First-principles data

* a free-standing (110) film of 6 cation layers cut from tetragonal (P42/nmc) Hf0.5Zr0.5O2, indexed on a 3.6 × 3.6 × 5.2 Å cell, Hf and Zr in alternate planes, with 1 × (3 O replaced by 2 N) on each face per 26 Å² cell: HSE06 on r2SCAN+rVV10 geometries (remark: not checked against measurements; it may have no barrier to the lower form; only metastable; the k-mesh can miss a band edge) electron affinity (from the bulk band edge, face with the higher vacuum level) 3.17 eV, electron affinity (from the bulk band edge, face with the lower vacuum level) 1.43 eV
* Pca2_1 HfO2 (101) slab in vacuum (8 cation layers), polar axis along c, each face with 1 extra O in peroxide form per 36 Å² surface cell: HSE06 on r2SCAN+rVV10 geometries (remark: not checked against measurements; it may have no barrier to the lower form; only metastable; the k-mesh can miss a band edge) electron affinity (from the bulk band edge, polarization's positive face) 0.76 eV
* Pca2_1 ZrO2 (101) slab in vacuum (8 cation layers), polar axis along c, each face with 1 extra O in peroxide form per 37 Å² surface cell: HSE06 on r2SCAN+rVV10 geometries (remark: not checked against measurements; it may have no barrier to the lower form; only metastable; the k-mesh can miss a band edge) electron affinity (from the bulk band edge, polarization's positive face) 0.97 eV, electron affinity (from the bulk band edge, polarization's negative face) 4.06 eV
* freestanding (101)-oriented tetragonal HfO2 (P42/nmc) thin film with a thickness of 6 cation layers, bare slab, Lu-doped in the central layers, 2 Hf replaced and 1 O removed per 45 Å² cell, indexed to a 3.6 × 3.6 × 5.2 Å cell: r2SCAN+rVV10 (remark: not checked against measurements; includes the doped film's leaving its phase; the k-mesh can miss a band edge; 4f levels left out) electron affinity (face with the higher vacuum level) 3.18 eV